Relaxed structures from a DFT study of As on N's site at the threading edge (a-type) dislocation in GaN (P63mc)

They can include metastable forms and reference structures, such as a clean host or a free molecule. Learned potentials proposed many of the starting structures, and made any amorphous part.

The defect in the dipole's cell (AsGa340N339, charge -2), relaxed in r2SCAN:
680
Lattice="27.1075 0 -0.0001 1.6682 27.6389 -0.0003 0 0 10.3674" pbc="T T T"
Ga 19.431 0.148 0.015
Ga 22.781 0.156 0.007
Ga 16.046 0.32 0.012
Ga 26.206 0.355 0.009
Ga 2.512 0.548 0.008
Ga 12.646 0.542 0.009
Ga 5.906 0.707 0.007
Ga 9.263 0.708 0.008
Ga 17.811 2.936 0.006
Ga 21.118 2.877 0.005
Ga 24.437 2.93 0.004
Ga 0.709 3.092 0.005
Ga 14.455 3.1 0.005
Ga 4.13 3.295 0.005
Ga 11.047 3.317 0.005
Ga 7.592 3.474 0.006
Ga 27.394 8.521 -0.001
Ga 3.326 8.726 0.002
Ga 6.107 14.613 -0.001
Ga 9.178 14.634 -0.001
Ga 4.563 17.332 0.001
Ga 7.643 17.405 0.002
Ga 10.727 17.373 0.001
Ga 2.952 20.045 0.003
Ga 6.07 20.148 0.005
Ga 12.326 20.108 0.002
Ga 9.203 20.169 0.004
Ga 28.265 22.701 -0.001
Ga 4.389 22.844 0.003
Ga 14.051 22.802 -0.001
Ga 7.615 22.912 0.004
Ga 10.834 22.898 0.003
Ga 22.759 24.955 0.021
Ga 19.304 25.134 0.009
Ga 26.281 25.252 0.014
Ga 15.889 25.415 0.009
Ga 2.582 25.453 0.007
Ga 5.933 25.596 0.006
Ga 9.242 25.643 0.006
Ga 12.547 25.58 0.006
Ga 20.589 22.113 0.096
N 18.033 8.447 1.945
N 21.156 8.382 1.943
N 24.289 8.407 1.945
N 27.401 8.527 1.946
N 14.944 8.595 1.946
N 3.333 8.744 1.941
N 11.93 8.813 1.937
N 6.16 9.152 1.896
N 9.116 9.2 1.889
N 19.643 11.199 1.926
N 22.705 11.167 1.926
N 16.613 11.346 1.933
N 25.755 11.26 1.933
N 1.654 11.463 1.937
N 13.623 11.555 1.936
N 4.586 11.778 1.927
N 10.69 11.833 1.924
N 7.633 11.927 1.921
N 21.185 13.936 1.898
N 24.209 13.988 1.912
N 18.18 14.091 1.914
N 27.202 14.186 1.928
N 15.203 14.313 1.929
N 3.059 14.463 1.934
N 12.227 14.532 1.933
N 6.098 14.628 1.935
N 9.18 14.649 1.934
N 22.69 16.687 1.861
N 19.722 16.794 1.865
N 25.659 16.885 1.908
N 16.775 17.067 1.914
N 1.517 17.173 1.933
N 4.557 17.345 1.94
N 13.778 17.263 1.933
N 7.642 17.414 1.942
N 10.729 17.385 1.941
N 23.986 19.529 1.858
N 18.519 19.783 1.895
N 26.968 19.869 1.935
N 15.438 19.982 1.939
N 2.947 20.051 1.945
N 12.332 20.114 1.947
N 6.069 20.151 1.949
N 9.204 20.172 1.95
N 25.07 22.495 1.923
N 17.217 22.645 1.939
N 28.284 22.696 1.949
N 19.431 0.139 1.986
N 22.788 0.141 1.977
N 16.026 0.321 1.975
N 26.211 0.324 1.972
N 2.514 0.518 1.97
N 12.636 0.522 1.973
N 5.905 0.688 1.975
N 9.257 0.693 1.976
N 17.809 2.922 1.971
N 21.12 2.865 1.969
N 24.439 2.91 1.969
N 0.713 3.063 1.969
N 14.445 3.084 1.97
N 4.131 3.263 1.973
N 11.041 3.289 1.974
N 7.589 3.467 1.987
N 19.513 5.626 1.959
N 22.761 5.613 1.959
N 16.251 5.719 1.962
N 26.033 5.683 1.961
N 2.255 5.844 1.966
N 12.935 5.892 1.966
N 5.674 6.116 1.978
N 9.522 6.17 1.977
N 4.396 22.835 1.955
N 14.028 22.802 1.953
N 7.615 22.905 1.958
N 10.826 22.893 1.957
N 22.767 24.963 1.999
N 19.247 25.198 1.972
N 26.295 25.224 1.977
N 2.591 25.428 1.966
N 15.866 25.404 1.971
N 5.935 25.577 1.966
N 9.238 25.629 1.967
N 12.536 25.567 1.967
N 20.373 22.429 2.05
Ga 21.179 15.762 2.531
Ga 22.452 18.538 2.458
Ga 20.002 18.663 2.464
Ga 19.455 1.993 2.602
Ga 22.78 1.995 2.599
Ga 16.092 2.153 2.601
Ga 26.159 2.155 2.6
Ga 2.459 2.349 2.602
Ga 12.704 2.356 2.603
Ga 5.89 2.54 2.605
Ga 9.289 2.548 2.605
Ga 21.132 4.709 2.595
Ga 17.862 4.765 2.596
Ga 24.408 4.753 2.595
Ga 0.625 4.894 2.597
Ga 14.552 4.917 2.596
Ga 4.018 5.092 2.603
Ga 11.168 5.124 2.602
Ga 7.58 5.326 2.64
Ga 19.575 7.469 2.591
Ga 22.729 7.456 2.591
Ga 25.883 7.523 2.593
Ga 16.439 7.559 2.593
Ga 1.898 7.665 2.597
Ga 13.345 7.713 2.595
Ga 4.93 7.876 2.599
Ga 10.343 7.923 2.596
Ga 21.165 10.222 2.581
Ga 24.253 10.247 2.585
Ga 18.089 10.289 2.584
Ga 15.054 10.44 2.588
Ga 27.317 10.368 2.59
Ga 3.224 10.583 2.591
Ga 12.061 10.652 2.589
Ga 6.144 10.946 2.592
Ga 9.143 10.983 2.59
Ga 19.647 13.035 2.567
Ga 22.706 13 2.567
Ga 25.751 13.096 2.578
Ga 16.637 13.191 2.577
Ga 1.651 13.304 2.586
Ga 13.653 13.402 2.584
Ga 4.617 13.592 2.592
Ga 10.679 13.643 2.591
Ga 7.644 13.725 2.593
Ga 24.205 15.82 2.559
Ga 18.197 15.937 2.557
Ga 27.209 16.023 2.579
Ga 15.228 16.163 2.578
Ga 3.077 16.293 2.59
Ga 6.114 16.446 2.594
Ga 12.228 16.36 2.589
Ga 9.181 16.467 2.594
Ga 25.552 18.699 2.564
Ga 16.93 18.904 2.567
Ga 1.45 19.007 2.587
Ga 13.856 19.097 2.585
Ga 4.529 19.173 2.592
Ga 7.641 19.241 2.594
Ga 10.758 19.214 2.592
Ga 18.709 21.6 2.599
Ga 26.748 21.695 2.589
Ga 15.589 21.815 2.586
Ga 2.819 21.879 2.591
Ga 12.41 21.946 2.592
Ga 6.021 21.981 2.593
Ga 9.219 22.003 2.594
Ga 20.888 24.234 2.631
Ga 24.615 24.261 2.609
Ga 17.501 24.45 2.599
Ga 28.051 24.507 2.595
Ga 14.166 24.629 2.594
Ga 4.296 24.663 2.594
Ga 7.598 24.739 2.595
Ga 10.875 24.728 2.595
Ga 22.772 26.851 2.604
Ga 19.348 27.023 2.604
Ga 26.207 27.05 2.601
Ga 15.957 27.23 2.602
Ga 2.517 27.252 2.599
Ga 5.908 27.415 2.598
Ga 12.584 27.406 2.599
Ga 9.251 27.472 2.599
Ga 7.652 8.443 2.721
Ga 23.814 21.26 2.663
As 21.601 21.504 3.348
N 22.716 18.427 4.397
N 19.747 18.596 4.416
N 19.577 7.467 4.538
N 22.73 7.455 4.538
N 25.88 7.521 4.538
N 16.446 7.554 4.538
N 1.885 7.657 4.536
N 13.365 7.701 4.534
N 4.902 7.852 4.528
N 10.381 7.895 4.524
N 7.658 8.152 4.515
N 21.164 10.207 4.524
N 24.26 10.231 4.527
N 18.082 10.271 4.526
N 27.33 10.346 4.53
N 15.046 10.417 4.53
N 3.24 10.559 4.53
N 12.053 10.63 4.528
N 6.163 10.9 4.51
N 9.131 10.942 4.506
N 19.637 13.008 4.505
N 22.711 12.974 4.505
N 25.776 13.063 4.516
N 16.617 13.162 4.517
N 1.683 13.271 4.526
N 13.633 13.373 4.526
N 4.641 13.563 4.524
N 10.663 13.617 4.523
N 7.648 13.701 4.521
N 21.174 15.731 4.468
N 24.245 15.766 4.491
N 18.166 15.897 4.493
N 27.257 15.975 4.515
N 15.202 16.131 4.52
N 3.106 16.266 4.528
N 12.21 16.337 4.529
N 6.126 16.428 4.531
N 9.176 16.449 4.531
N 25.69 18.64 4.488
N 16.841 18.888 4.506
N 1.501 18.988 4.528
N 13.819 19.081 4.53
N 4.551 19.161 4.537
N 7.645 19.232 4.539
N 10.744 19.203 4.538
N 18.738 21.621 4.543
N 26.786 21.703 4.541
N 15.586 21.821 4.544
N 2.839 21.884 4.546
N 12.405 21.948 4.547
N 6.028 21.986 4.548
N 9.219 22.007 4.549
N 19.454 2.031 4.567
N 22.79 2.033 4.564
N 16.085 2.2 4.563
N 26.165 2.193 4.561
N 2.462 2.386 4.564
N 12.699 2.392 4.566
N 5.892 2.565 4.574
N 9.286 2.572 4.574
N 21.134 4.728 4.554
N 17.863 4.785 4.555
N 24.411 4.774 4.553
N 0.623 4.919 4.555
N 14.555 4.942 4.555
N 4.016 5.12 4.565
N 11.17 5.15 4.565
N 7.585 5.337 4.598
N 23.881 21.204 4.553
N 24.62 24.316 4.574
N 20.906 24.41 4.588
N 17.502 24.497 4.567
N 28.057 24.542 4.56
N 4.3 24.687 4.557
N 10.872 24.744 4.557
N 14.16 24.653 4.558
N 7.599 24.756 4.557
N 22.785 26.916 4.579
N 19.334 27.102 4.57
N 26.215 27.098 4.566
N 2.523 27.293 4.562
N 15.949 27.273 4.567
N 5.912 27.444 4.564
N 12.578 27.434 4.565
N 9.25 27.495 4.564
Ga 22.692 16.687 5.126
Ga 19.729 16.818 5.126
Ga 21.298 19.474 5.106
Ga 18.442 19.788 5.149
Ga 19.425 0.168 5.192
Ga 22.79 0.175 5.194
Ga 16.025 0.36 5.199
Ga 26.207 0.356 5.192
Ga 2.513 0.549 5.191
Ga 12.639 0.548 5.194
Ga 5.906 0.707 5.191
Ga 9.261 0.71 5.192
Ga 17.808 2.944 5.189
Ga 21.121 2.884 5.188
Ga 24.44 2.936 5.188
Ga 0.71 3.093 5.188
Ga 14.447 3.114 5.19
Ga 4.13 3.295 5.189
Ga 11.044 3.32 5.188
Ga 7.591 3.475 5.19
Ga 19.515 5.635 5.182
Ga 22.759 5.624 5.182
Ga 16.256 5.729 5.181
Ga 26.028 5.698 5.182
Ga 2.247 5.857 5.179
Ga 12.945 5.904 5.177
Ga 5.677 6.139 5.176
Ga 9.521 6.201 5.173
Ga 18.036 8.443 5.179
Ga 21.156 8.382 5.178
Ga 24.286 8.406 5.179
Ga 27.396 8.519 5.183
Ga 14.953 8.583 5.181
Ga 3.327 8.725 5.185
Ga 11.943 8.793 5.182
Ga 6.196 9.098 5.166
Ga 9.092 9.146 5.162
Ga 19.641 11.196 5.169
Ga 22.704 11.164 5.17
Ga 25.761 11.247 5.176
Ga 16.61 11.334 5.174
Ga 1.665 11.443 5.18
Ga 13.62 11.536 5.177
Ga 4.608 11.751 5.179
Ga 10.677 11.807 5.177
Ga 7.637 11.904 5.178
Ga 21.181 13.945 5.151
Ga 24.215 13.974 5.162
Ga 18.177 14.086 5.159
Ga 27.219 14.16 5.173
Ga 15.197 14.295 5.17
Ga 3.077 14.442 5.179
Ga 12.218 14.513 5.179
Ga 6.108 14.613 5.183
Ga 9.178 14.635 5.182
Ga 25.68 16.852 5.159
Ga 16.776 17.054 5.158
Ga 1.529 17.155 5.175
Ga 13.776 17.247 5.177
Ga 4.566 17.333 5.184
Ga 7.645 17.405 5.186
Ga 10.727 17.374 5.184
Ga 24.106 19.485 5.151
Ga 26.999 19.862 5.163
Ga 2.96 20.046 5.183
Ga 15.414 19.978 5.173
Ga 6.073 20.149 5.187
Ga 12.327 20.108 5.184
Ga 9.205 20.169 5.187
Ga 20.495 22.531 5.213
Ga 25.037 22.476 5.187
Ga 17.263 22.649 5.204
Ga 28.282 22.705 5.183
Ga 4.396 22.846 5.187
Ga 14.047 22.806 5.188
Ga 7.617 22.913 5.189
Ga 10.834 22.899 5.188
Ga 22.752 25.024 5.211
Ga 19.255 25.262 5.236
Ga 26.279 25.253 5.192
Ga 15.88 25.425 5.194
Ga 2.584 25.456 5.19
Ga 5.934 25.597 5.189
Ga 9.242 25.644 5.19
Ga 12.544 25.582 5.19
N 21.293 19.555 6.971
N 19.513 5.627 7.143
N 22.761 5.614 7.143
N 16.251 5.72 7.146
N 26.033 5.684 7.146
N 18.033 8.449 7.129
N 21.157 8.383 7.127
N 24.289 8.408 7.129
N 27.401 8.526 7.13
N 14.944 8.595 7.13
N 3.334 8.743 7.125
N 11.93 8.813 7.121
N 6.16 9.152 7.079
N 9.115 9.2 7.073
N 19.644 11.203 7.111
N 22.704 11.17 7.111
N 16.614 11.348 7.117
N 25.756 11.258 7.117
N 1.656 11.46 7.121
N 13.623 11.555 7.12
N 4.587 11.777 7.11
N 10.69 11.832 7.107
N 7.633 11.926 7.105
N 21.185 13.949 7.083
N 24.213 13.983 7.096
N 18.181 14.096 7.097
N 27.206 14.179 7.111
N 15.202 14.312 7.113
N 3.06 14.461 7.117
N 12.227 14.531 7.117
N 6.099 14.627 7.118
N 9.18 14.648 7.118
N 22.703 16.689 7.054
N 19.723 16.821 7.058
N 25.676 16.876 7.093
N 16.766 17.072 7.099
N 1.525 17.172 7.117
N 4.561 17.345 7.124
N 13.772 17.264 7.118
N 7.642 17.414 7.126
N 10.726 17.385 7.125
N 24.119 19.505 7.068
N 18.394 19.818 7.082
N 27.021 19.877 7.11
N 15.388 19.992 7.115
N 2.968 20.056 7.126
N 12.315 20.117 7.128
N 6.074 20.153 7.132
N 9.201 20.173 7.132
N 20.451 22.472 7.067
N 25.055 22.504 7.131
N 17.252 22.641 7.146
N 28.284 22.7 7.136
N 4.397 22.838 7.14
N 14.037 22.803 7.14
N 7.616 22.907 7.142
N 10.828 22.895 7.142
N 2.593 25.429 7.15
N 19.433 0.143 7.164
N 22.789 0.144 7.166
N 16.026 0.328 7.165
N 26.212 0.325 7.155
N 2.514 0.519 7.154
N 12.636 0.523 7.158
N 5.905 0.689 7.159
N 9.257 0.694 7.16
N 17.81 2.924 7.155
N 21.121 2.867 7.153
N 24.439 2.911 7.153
N 0.713 3.063 7.152
N 14.445 3.087 7.155
N 4.131 3.263 7.157
N 11.041 3.29 7.158
N 7.59 3.468 7.171
N 2.255 5.843 7.15
N 12.935 5.894 7.15
N 5.675 6.115 7.162
N 9.522 6.17 7.161
N 22.785 24.964 7.188
N 19.251 25.214 7.196
N 26.298 25.226 7.156
N 15.867 25.406 7.154
N 5.936 25.579 7.15
N 9.239 25.63 7.151
N 12.536 25.568 7.152
Ga 21.179 15.778 7.719
Ga 24.219 15.808 7.743
Ga 18.193 15.942 7.739
Ga 22.634 18.507 7.698
Ga 19.812 18.684 7.683
Ga 18.873 21.622 7.728
Ga 19.457 1.993 7.784
Ga 22.78 1.995 7.784
Ga 16.093 2.156 7.788
Ga 26.159 2.156 7.784
Ga 2.459 2.35 7.786
Ga 12.705 2.357 7.787
Ga 5.89 2.541 7.789
Ga 9.29 2.548 7.789
Ga 21.132 4.71 7.779
Ga 17.862 4.766 7.779
Ga 24.408 4.753 7.779
Ga 0.625 4.894 7.781
Ga 14.552 4.919 7.781
Ga 4.018 5.092 7.787
Ga 11.168 5.124 7.785
Ga 7.58 5.326 7.824
Ga 19.575 7.47 7.774
Ga 22.729 7.457 7.775
Ga 25.883 7.523 7.777
Ga 16.439 7.56 7.776
Ga 1.898 7.665 7.781
Ga 13.345 7.714 7.779
Ga 4.93 7.876 7.783
Ga 10.343 7.923 7.779
Ga 21.165 10.224 7.765
Ga 24.253 10.248 7.769
Ga 18.09 10.291 7.768
Ga 15.054 10.441 7.772
Ga 27.318 10.366 7.775
Ga 3.225 10.581 7.776
Ga 12.061 10.652 7.772
Ga 6.144 10.946 7.776
Ga 9.143 10.983 7.774
Ga 19.649 13.041 7.751
Ga 22.704 13.004 7.752
Ga 25.754 13.092 7.764
Ga 16.638 13.194 7.761
Ga 1.655 13.3 7.771
Ga 13.652 13.401 7.768
Ga 4.619 13.591 7.776
Ga 10.678 13.642 7.775
Ga 7.644 13.724 7.777
Ga 27.223 16.012 7.764
Ga 15.223 16.161 7.76
Ga 3.083 16.29 7.773
Ga 6.116 16.445 7.778
Ga 12.225 16.359 7.773
Ga 9.18 16.466 7.777
Ga 25.655 18.685 7.768
Ga 16.858 18.92 7.752
Ga 1.485 19.009 7.77
Ga 13.829 19.099 7.77
Ga 4.541 19.173 7.777
Ga 7.642 19.241 7.778
Ga 10.749 19.214 7.777
Ga 23.844 21.203 7.816
Ga 26.758 21.691 7.775
Ga 15.615 21.816 7.767
Ga 2.822 21.88 7.775
Ga 12.415 21.947 7.774
Ga 6.022 21.982 7.777
Ga 9.221 22.004 7.777
Ga 20.925 24.113 7.822
Ga 24.621 24.28 7.793
Ga 17.513 24.447 7.78
Ga 28.052 24.511 7.779
Ga 14.17 24.629 7.778
Ga 4.297 24.665 7.778
Ga 7.599 24.74 7.779
Ga 10.876 24.729 7.779
Ga 22.766 26.845 7.789
Ga 19.356 27.023 7.802
Ga 26.208 27.051 7.784
Ga 15.96 27.229 7.786
Ga 2.518 27.253 7.783
Ga 5.908 27.416 7.782
Ga 12.585 27.406 7.783
Ga 9.251 27.473 7.783
Ga 7.652 8.442 7.904
N 21.176 15.738 9.647
N 22.636 18.498 9.636
N 19.772 18.613 9.628
N 23.715 21.312 9.641
N 22.783 2.019 9.749
N 26.163 2.191 9.745
N 2.462 2.385 9.748
N 21.133 4.722 9.738
N 17.864 4.779 9.739
N 24.409 4.77 9.738
N 0.622 4.918 9.739
N 14.56 4.933 9.74
N 4.016 5.121 9.749
N 11.173 5.147 9.749
N 19.578 7.465 9.722
N 22.729 7.454 9.722
N 25.878 7.521 9.722
N 16.447 7.551 9.722
N 1.883 7.658 9.72
N 13.366 7.697 9.718
N 4.901 7.853 9.712
N 10.382 7.894 9.707
N 7.658 8.152 9.699
N 21.165 10.208 9.708
N 24.259 10.233 9.71
N 18.083 10.271 9.71
N 15.047 10.417 9.714
N 27.327 10.351 9.715
N 3.237 10.561 9.714
N 12.053 10.628 9.712
N 6.162 10.901 9.694
N 9.131 10.941 9.69
N 19.639 13.011 9.689
N 22.711 12.98 9.689
N 25.768 13.075 9.702
N 16.619 13.163 9.701
N 1.676 13.277 9.711
N 13.633 13.372 9.71
N 4.639 13.564 9.708
N 10.663 13.616 9.707
N 7.647 13.701 9.704
N 24.227 15.794 9.673
N 18.17 15.902 9.674
N 27.238 15.993 9.701
N 15.201 16.128 9.703
N 3.1 16.267 9.712
N 12.209 16.336 9.713
N 6.124 16.428 9.715
N 9.175 16.449 9.715
N 25.642 18.684 9.694
N 16.832 18.881 9.698
N 1.489 18.989 9.715
N 13.816 19.08 9.718
N 4.545 19.162 9.722
N 7.642 19.232 9.724
N 10.742 19.203 9.723
N 18.765 21.606 9.702
N 26.756 21.697 9.726
N 15.589 21.812 9.726
N 2.827 21.882 9.73
N 12.406 21.947 9.73
N 6.024 21.985 9.732
N 9.218 22.006 9.732
N 17.507 24.477 9.75
N 28.054 24.539 9.744
N 14.165 24.65 9.743
N 4.299 24.686 9.741
N 10.874 24.743 9.741
N 7.598 24.756 9.741
N 26.214 27.094 9.75
N 2.522 27.291 9.746
N 5.911 27.443 9.748
N 12.582 27.432 9.749
N 9.25 27.494 9.748
N 19.454 2.014 9.751
N 16.098 2.171 9.751
N 12.704 2.386 9.751
N 5.892 2.565 9.758
N 9.287 2.57 9.758
N 7.586 5.336 9.782
N 20.974 24.083 9.811
N 24.628 24.323 9.758
N 22.768 26.869 9.766
N 19.372 27.02 9.768
N 15.958 27.261 9.751
Ga 21.261 19.707 10.243
Ga 9.092 9.145 10.345
Ga 21.182 13.952 10.334
Ga 24.208 13.993 10.347
Ga 18.179 14.09 10.343
Ga 22.672 16.722 10.317
Ga 19.735 16.824 10.308
Ga 25.659 16.878 10.349
Ga 16.775 17.047 10.342
Ga 24.045 19.578 10.31
Ga 18.434 19.782 10.313
Ga 24.997 22.477 10.338
Ga 17.278 22.632 10.348
Ga 19.515 5.633 10.366
Ga 22.758 5.622 10.366
Ga 16.259 5.726 10.365
Ga 26.027 5.696 10.365
Ga 2.246 5.858 10.363
Ga 12.948 5.899 10.361
Ga 5.676 6.139 10.36
Ga 9.522 6.199 10.357
Ga 18.037 8.443 10.362
Ga 21.156 8.383 10.361
Ga 24.286 8.407 10.363
Ga 14.954 8.581 10.365
Ga 11.944 8.79 10.365
Ga 6.196 9.098 10.35
Ga 19.641 11.198 10.353
Ga 22.704 11.169 10.354
Ga 16.611 11.335 10.357
Ga 25.758 11.255 10.36
Ga 1.662 11.447 10.364
Ga 13.62 11.535 10.361
Ga 4.607 11.752 10.363
Ga 10.677 11.806 10.361
Ga 7.637 11.904 10.361
Ga 27.212 14.172 10.358
Ga 15.197 14.293 10.354
Ga 3.075 14.443 10.364
Ga 12.217 14.512 10.363
Ga 1.524 17.155 10.361
Ga 13.775 17.245 10.361
Ga 26.99 19.863 10.363
Ga 15.411 19.976 10.363
